{"formula": "Al4PAsSb2", "sg": "R3m, rhombohedral", "case": "neutral Sb-on-Al antisite defect (SbAl) (next to 1 As and 3 P), 32-atom supercell", "xc": "DFT-r2SCAN", "total spin magnetic moment of the cell [μB]": 0.074, "maximum spin magnetic moment on a single atom [μB]": 0.013}
{"formula": "Sc2GaAl3N6", "sg": "P3m1, trigonal", "case": "neutral Sc vacancy defect (VSc) (site 1 of 2), 48-atom supercell", "xc": "DFT-r2SCAN", "remark": "doubtful: the moment doesn't fit the electron count, so bands are partly filled on this k-mesh", "total spin magnetic moment of the cell [μB]": 2.306, "maximum spin magnetic moment on a single atom [μB]": 0.275}
{"formula": "Ti3In", "sg": "Fm-3m, cubic", "case": "neutral N interstitial (N_i), 32-atom supercell", "xc": "DFT-PBEsol", "remark": "doubtful", "total spin magnetic moment of the cell [μB]": 10.5}
{"formula": "RhClI2", "case": "Te at the I position (TeI) in a sheet, substituted fraction x = 1/16", "xc": "DFT (LDA)", "total spin magnetic moment of the cell [μB]": 1, "maximum spin magnetic moment on a single atom [μB]": 0.574}
{"formula": "CaLa2O4", "sg": "Fd-3m, cubic", "case": "neutral Ca vacancy defect (VCa), 28-atom supercell", "xc": "DFT-PBEsol", "total spin magnetic moment of the cell [μB]": 2, "maximum spin magnetic moment on a single atom [μB]": 0.217}
{"formula": "delafossite ScCuO2", "sg": "R-3m, rhombohedral", "case": "Mo at the Sc position (MoSc), substituted fraction x = 1/7", "xc": "DFT-r2SCAN", "remark": "doubtful", "total spin magnetic moment of the cell [μB]": 3, "maximum spin magnetic moment on a single atom [μB]": 2.428}
{"formula": "AlPS4", "sg": "C2/m, monoclinic", "case": "neutral P self-interstitial (P_i), 48-atom supercell", "xc": "r2SCAN+rVV10", "total spin magnetic moment of the cell [μB]": 1}
{"formula": "Sc2InAl5N8", "sg": "Pm, monoclinic", "case": "neutral N vacancy defect (VN) (site 4 of 8), 32-atom supercell", "xc": "r2SCAN+D3(BJ)-ATM", "remark": "doubtful", "total spin magnetic moment of the cell [μB]": 0.500, "maximum spin magnetic moment on a single atom [μB]": 0.070}
{"formula": "wolframite-type MgMoO4", "case": "Sb at the Mo position (SbMo), substituted fraction x = 1/4", "xc": "WC", "total spin magnetic moment of the cell [μB]": 1, "maximum spin magnetic moment on a single atom [μB]": 0.218}
{"formula": "LiNbO3-type LiTaO3", "case": "Se at the Li position (SeLi), substituted fraction x = 1/8", "xc": "PBEsol+SOC", "total spin magnetic moment of the cell [μB]": 0.991, "maximum spin magnetic moment on a single atom [μB]": 0.404, "magnitude of the largest atomic orbital magnetic moment [μB]": 0.302}
{"formula": "LiLa2FeO6", "sg": "R-3, rhombohedral", "case": "neutral Fe-on-La antisite defect (FeLa), 40-atom supercell", "xc": "DFT-PBEsol", "remark": "not the ground state", "total spin magnetic moment of the cell [μB]": 17, "maximum spin magnetic moment on a single atom [μB]": 3.828}
{"formula": "palmierite-type Ba3Nb2O8", "case": "Ge at the Nb position (GeNb), substituted fraction x = 1/4", "xc": "DFT-PBEsol", "total spin magnetic moment of the cell [μB]": 1, "maximum spin magnetic moment on a single atom [μB]": 0.299}
{"formula": "Cs2K2HgAs2", "sg": "R-3m, rhombohedral", "case": "neutral Cs vacancy defect (VCs), 28-atom supercell", "xc": "vdW-DF-cx", "remark": "doubtful", "total spin magnetic moment of the cell [μB]": 0.008, "maximum spin magnetic moment on a single atom [μB]": 0.001}
{"formula": "Cs3H2F", "sg": "P-3m1", "case": "neutral Li interstitial, 24-atom cell", "xc": "r2SCAN+D3(BJ)-ATM", "remark": "doubtful: the moment doesn't fit the electron count, so bands are partly filled on this k-mesh", "total spin magnetic moment of the cell [μB]": 0.775, "maximum spin magnetic moment on a single atom [μB]": 0.031}
{"formula": "CdI2-type SiS2", "sg": "P-3m1", "case": "Mn substituting for Si, 1 in 9", "xc": "SCAN", "total spin magnetic moment of the cell [μB]": 3, "maximum spin magnetic moment on a single atom [μB]": 3.058}
{"formula": "Ba3V2O3S4", "sg": "P63, hexagonal", "case": "Nb at the vanadium position (Nb_V) (3-fold site), substituted fraction x = 1/4", "xc": "HISS", "total spin magnetic moment of the cell [μB]": 4, "maximum spin magnetic moment on a single atom [μB]": 1.863}